Computed values

Task: estimate the r²SCAN result for TaNbP2 (Imm2, No. 44) (ordered, space group Imm2, 50% unlike pairs).
Answer: energy measured from that of the Imm2 ordering with an unlike-pair fraction of 33% -0.609 meV/atom